DFT results

| Crystal | System | Functional | Remark | Transition-state interatomic distance of the C–Ge bond made in the reaction [Å] | Transition-state interatomic distance of the In–Ge bond made in the reaction [Å] | TS bond length of the In–C bond that is cleaved [Å] | Lower bound on the imaginary frequency of the transition state [cm^-1] |
|---|---|---|---|---|---|---|---|
| Ge(001) 2×1 surface without co-adsorbates | reaction In(CH3)2* → InCH3* + CH3* (decomposition of an adsorbed fragment; the group's CH3 moves to a surface Ge atom that is three or more bonds from its site, and its In atom bonds to a surface Ge atom that is two bonds from its site) at the two atoms of one dimer (Ge-In(CH3)2 and Ge-CH3), in-plane supercell area 2.56 nm² | r2SCAN+rVV10 | the reference surface relaxed to a lower form | 2.61 | 4.16 | 2.29 | 159 |